Calculated properties

Q: What does r2SCAN+SOC give for LaLi₂S₃ in P3̄m1?
A: The DOS near E_F (about ±0.2 eV) is 0.760 states/eV per atom.

Task: estimate the LDA result for MnTa₂V₃ in R3̄m.
Answer: DOS near E_F (about ±0.2 eV) 0.469 states/eV per atom

Task: estimate the PBEsol result for SnPb6Si in P3m1.
Answer: DOS near E_F (about ±0.2 eV) 0.377 states/eV per atom

Q: What does MN12-L give for NTiV₂ in P4/nmm?
A: The DOS near E_F (about ±0.2 eV) is 0.735 states/eV per atom.

Q: What does r2SCAN+SOC give for MoNNb in Pmn2₁?
A: The DOS near E_F (about ±0.2 eV) is 0.654 states/eV per atom.

Q: What does r²SCAN give for TiMo2Ru3 in P4/mmm (on the lattice of TiTa2Ru3)?
A: The DOS near E_F (about ±0.2 eV) is 1.144 states/eV per atom.

Q: What does WC give for RuCoNiAl3 in P4mm (-1% biaxial strain in the (110) plane)?
A: The DOS near E_F (about ±0.2 eV) is 0.389 states/eV per atom.

Q: What does WC give for Ba₂IrO₄ in I4/mmm (+2.4% shear strain between [100] and [001])?
A: The DOS near E_F (about ±0.2 eV) is 0.537 states/eV per atom.

Task: estimate the r²SCAN result for GaHg₃Sr in I4mm (-0.75% uniaxial strain along [100]).
Answer: DOS near E_F (about ±0.2 eV) 0.410 states/eV per atom, strain energy per atom 0.179 meV/atom and uniaxial stress (+ tensile, − compressive) -0.293 GPa

Q: What does HSE06 give for RuTi₂Zn in P4/mmm?
A: The DOS near E_F (about ±0.2 eV) is 0.247 states/eV per atom, the Fermi-surface average of v_F is 3.489 10⁵ m/s, the arithmetic mean of the Voigt and Reuss shear moduli is 93.85 GPa, the polycrystalline Young's modulus (Hill) is 238.1 GPa, the single-crystal elastic constant C11 is 326.2 GPa and the single-crystal elastic constant C12 is 102.5 GPa.

Task: estimate the AM05 result for CPbV₂ in P6₃/mmc.
Answer: DOS near E_F (about ±0.2 eV) 0.618 states/eV per atom

Q: What does optPBE-vdW give for BaLaO₆Zr₂ in P4/mmm?
A: The DOS near E_F (about ±0.2 eV) is 0.476 states/eV per atom.

Q: What does SCAN give for CaGaLaSi in Amm2?
A: The DOS near E_F (about ±0.2 eV) is 0.397 states/eV per atom and the Fermi-surface average of v_F is 3.374 10⁵ m/s.

Task: estimate the r²SCAN result for CuSiSr in P6̄m2.
Answer: DOS near E_F (about ±0.2 eV) 0.525 states/eV per atom, Fermi-surface average of v_F 5.485 10⁵ m/s, intraband plasma frequency ω_p (isotropic average) 4.919 eV, free-carrier plasma energy in the ab plane 5.910 eV, Drude ħω_p (c-axis component) 1.654 eV and orientation-averaged ρλ product 14.78 10⁻¹⁶ Ω m²

Task: estimate the r2SCAN+SOC result for Lu2PdAg in P4/mmm.
Answer: DOS near E_F (about ±0.2 eV) 0.620 states/eV per atom and Fermi-surface average of v_F 6.041 10⁵ m/s

Task: estimate the PBEsol result for Nb₃Pd₂ in I4/mmm.
Answer: DOS near E_F (about ±0.2 eV) 0.744 states/eV per atom